Computed values

CaMgS2 [P4/mmm] by PBEsol -> bulk modulus 68 GPa
TaTi2B6 [R-3m] by PBE -> bulk modulus 273 GPa
L10 AgPd [P4/mmm] by PBEsol -> bulk modulus 157 GPa
HfNbC2 [P4/mmm] by PBEsol -> bulk modulus 288 GPa
ScPd3 [Pm-3m], keeping the YPd3 lattice by PBEsol -> bulk modulus 108 GPa
TiWMoAl [F-43m] by r2SCAN -> bulk modulus 204 GPa
NaLiNb2O6 [R3] by PET-OMAD-S (machine-learned potential) -> bulk modulus 80 GPa
A15 V3Sn by PBEsol -> bulk modulus 179 GPa
InTe [Fm-3m] by PBE -> bulk modulus 41 GPa [lab value: bulk modulus = 69.7 GPa (6-coordinate)]
Na2HF [P4/mmm] by PBEsol -> bulk modulus 36 GPa
InGaN2 [P3m1] by PBEsol -> bulk modulus 155 GPa
LiBC [P6_3/mmc], [1-100] axis strained uniaxially by -0.5% by PBEsol -> bulk modulus 159 GPa